Computed values

crystal, case, theory, remark, "electron affinity (from the bulk band edge, polarization's positive face) [eV]", "electron affinity (from the bulk band edge, polarization's negative face) [eV]"
unsupported 8-cation-layer (011) slab cleaved from ferroelectric o-Hf₀.₅Zr₀.₅O₂ (Pca21), "polar c axis, alternating Hf and Zr planes, under +1.5% biaxial strain, clean surfaces", r2SCAN+rVV10, not checked against measurements; it may have no barrier to the lower form; only metastable; the k-mesh can miss a band edge, 1.08, 2.72